First-principles data

With r2SCAN, we obtain for WSi₃O₈ (Immm) (remark: doubtful: the cell and its end members may not have kept one structure) an excess enthalpy over a mechanical mixture of P42/mnm SiO₂ and P42/mnm WO₂ of 200.6 meV/atom.
Calculations on WSiO4 (I41md) with HSE06 (remark: doubtful: it includes the strain energy of another functional's geometry) yield an excess enthalpy over a mechanical mixture of P42/mnm SiO₂ and P42/mnm WO₂ of 151.5 meV/atom.